Simulation summary

We ran HSE06 on r2SCAN geometries on a Ga atom (bonded to 4 O; 2.61 Å from the defect) at interstitial H (charge -1; as a hydroxyl; nearest metals In at 2.5 Å, Ga at 2.6 Å, Ga at 2.6 Å, In at 3.0 Å and Ga at 3.2 Å) in amorphous In-Ga oxide (In:Ga = 1:5) (remark: such values missed their lab check; a learned potential made the glass; metals trap two of the electrons, and in HSE06 such forms are almost never as stable as charge +1) and found that its quadrupole coupling C_Q of ⁷¹Ga is 25.7 MHz.
We ran LAK on r2SCAN geometries on a Ga atom (with a share of the trapped electrons; neighbours O at 1.85, 1.90 and 1.95 Å; nearest metal Ga at 2.39 Å; 1.49 Å from the defect) at an O vacancy (charge 0; the missing O was bonded to 3 Ga; nearest metals Ga at 1.5 Å, Ga at 1.6 Å, Ga at 2.8 Å, Ga at 3.1 Å and Ga at 3.7 Å) in amorphous gallium-zinc oxide (5:1 Ga:Zn) (remark: such values missed their lab check; a learned potential made the glass) and found that its quadrupole coupling C_Q of ⁷¹Ga is -29.3 MHz and its field-gradient asymmetry η is 0.58.